Computed values

Compound, Space group, Functional, Volume [Å³/atom]
CoBiS, P2_13, DFT-r2SCAN, 17.6
Ga16Ru7Hf6, Fm-3m, DFT-r2SCAN, 15.9
KAg2YF6, R3, DFT-r2SCAN, 17.3
Ta4Ni5Sn5, I-4, DFT-r2SCAN, 18.5
AlNSCl3, P2_1/c, r²SCAN+rVV10, 23.5
PdSe2I6, P-1, r²SCAN+rVV10, 36.0
VPd15Sn4, P4/mmm, DFT-r2SCAN, 15.7
BaRhH3, C2221, DFT-r2SCAN, 14.6